Compound  Case  Method  Remark  Result
o-Hf0.5Zr0.5O2 layer with a TiN(111) electrode on each side  Hf atom (bonded to 1 H at 2.00 Å and 6 O at 2.06 to 2.48 Å; bonded to the added H; 2.7 Å into the orthorhombic Hf0.5Zr0.5O2 from the electrode's outer plane that the polarization points away from) at interstitial H (1.8 Å into the orthorhombic Hf0.5Zr0.5O2 from the electrode's outer plane that the polarization points away from) in a stack  r2SCAN ΔSCF  atoms' shifts narrowly missed their lab check; one small model of the interface; the stack's own moments are left out; without the defect, a final state screened by an electron from the metal, up to 1 eV under the poorly screened one; a final state screened by an electron from the metal, up to 1 eV under the poorly screened one; the frozen core made Hf's shifts 21% too large in test molecules  Hf 4f BE shift vs. the same atom without the defect 0.06 eV
amorphous Ga-Zn oxide (Ga:Zn = 1:2)  O atom (of a hydroxyl; neighbours Ga at 1.88 Å (which has 4 O), Zn at 1.98 Å (4 O); H at 1.037 Å; 1.04 Å from the defect) at interstitial H (charge +1; as a hydroxyl; nearest metals Ga at 2.3 Å, Zn at 2.4 Å, Ga at 2.4 Å, Ga at 2.6 Å and Zn at 2.7 Å), 1 eV broadening, energy scale calibrated to ZnO's measured peak  LAK with a full core hole on r2SCAN geometries  not checked against measurements; a learned potential made the glass  absolute height of the 1st of 3 peaks in the oxygen K-edge absorption spectrum 0.99 Mb; O K-edge XANES peak height (absolute cross section, 2nd of 3 peaks) 1.32 Mb; O K-edge absorption cross section at the 3rd of 3 peaks 0.39 Mb